## ZnLaPS (11$\bar{2}$0) surface [R$\bar{3}$m, #166], 8.6 Å film
DFT-HSE06 results
calculated band gap: 2.25 eV

## PtNiRh$_2$Ge$_2$ [P$\bar{4}$m2, #115]
DFT (LDA) results
calculated band gap: 0.00 eV